compound & space group & functional & Y-site V$_{zz}$ [×10²¹ V/m²] & Y quadrupolar asymmetry parameter η$_Q$ & Sn-site V$_{zz}$ [×10²¹ V/m²] & Sn quadrupolar asymmetry parameter η$_Q$ \\
\hline
Sc2 Sn1 Y1 & Cmcm, no. 63 & r2SCAN & -2.78 & 0.04 & 0.78 & 0.55 \\